First-principles data

matlockite PbClF was studied in DFT-r2SCAN, where its occupation n_2p per F atom equals 5.6 and its occupied F 2p band center relative to the valence band maximum equals -3.12 eV.
Within DFT-r2SCAN, Sc8CO3N4 [R-3m] is found to have an occupation n_2p per N atom of 4.3 and an occupied N 2p band center relative to the Fermi level of -4.29 eV.
BaAg5Sn2 [Immm] was studied in DFT-r2SCAN, where its occupation n_5p per Sn atom equals 3.4 and its occupied Sn 5p band center relative to the Fermi level equals -2.40 eV.
Within DFT-r2SCAN, Hf$_{6}$CuIn$_{2}$ [No. 189] is found to have an occupation n_5d per Hf atom of 3.0, an occupied Hf 5d band center relative to the Fermi level of -1.55 eV, an occupation n_3d per Cu atom of 9.5, an occupied Cu 3d band center relative to the Fermi level of -4.10 eV, an occupation n_5s per In atom of 1.1 and an occupied In 5s band center relative to the Fermi level of -6.09 eV.
BaSrIn2Ge2 [P-3m1] was studied in DFT-r2SCAN, where its occupation n_5p per Ba atom equals 5.9, its occupied Ba 5p band center relative to the Fermi level equals -14.04 eV, its occupation n_5s per In atom equals 1.2, its occupied In 5s band center relative to the Fermi level equals -5.92 eV, its occupation n_5p per In atom equals 2.4 and its occupied In 5p band center relative to the Fermi level equals -2.87 eV.
Within r²SCAN+U, Pb$_{5}$MnSb$_{2}$O$_{11}$ [No. 63] is found to have an occupation n_6s per Pb atom of 1.8, an occupied Pb 6s band center relative to the valence band maximum of -6.13 eV, an occupation n_6p per Pb atom of 1.1, an occupied Pb 6p band center relative to the valence band maximum of -3.39 eV, an occupation n_3d per Mn atom of 5.2 and an occupied Mn 3d band center relative to the valence band maximum of -2.20 eV.
LiLaNpO$_{5}$ [No. 15] was studied in r²SCAN+U, where its occupation n_5f per Np atom equals 3.6, its occupied Np 5f band center relative to the valence band maximum equals -1.46 eV, its occupation n_2p per O atom equals 4.6 and its occupied O 2p band center relative to the valence band maximum equals -2.20 eV.
Within r²SCAN+rVV10, CsCdRhBr$_{6}$ [No. 149] is found to have an occupation n_5p per Cs atom of 6.0, an occupied Cs 5p band center relative to the valence band maximum of -7.29 eV, an occupation n_4d per Cd atom of 10, an occupied Cd 4d band center relative to the valence band maximum of -7.35 eV, an occupation n_4d per Rh atom of 7.8 and an occupied Rh 4d band center relative to the valence band maximum of -1.84 eV.
La2ZnTe [Cmcm] was studied in r²SCAN+rVV10, where its occupation n_5d per La atom equals 2.3, its occupied La 5d band center relative to the Fermi level equals -1.92 eV, its occupation n_4f per La atom equals 0.1, its occupied La 4f band center relative to the Fermi level equals -1.66 eV, its occupation n_3d per Zn atom equals 9.9 and its occupied Zn 3d band center relative to the Fermi level equals -6.98 eV.
Pd$_{5}$Cu$_{2}$Sn [No. 139] was studied in DFT-r2SCAN, where its occupation n_4d per Pd atom equals 9.4, its occupied Pd 4d band center relative to the Fermi level equals -2.84 eV, its occupation n_3d per Cu atom equals 9.8, its occupied Cu 3d band center relative to the Fermi level equals -2.04 eV, its occupation n_5s per Sn atom equals 1.3 and its occupied Sn 5s band center relative to the Fermi level equals -8.26 eV.
HfRhIrIn [F-43m] was studied in DFT-r2SCAN, where its occupation n_5s per In atom equals 1.1, its occupied In 5s band center relative to the Fermi level equals -7.28 eV, its occupation n_5p per In atom equals 2.3 and its occupied In 5p band center relative to the Fermi level equals -4.15 eV.
Within DFT-r2SCAN, V$_{3}$PtBe$_{8}$ [No. 156] is found to have an occupation n_3d per V atom of 3.8, an occupied V 3d band center relative to the Fermi level of -1.45 eV, an occupation n_5d per Pt atom of 8.7 and an occupied Pt 5d band center relative to the Fermi level of -4.85 eV.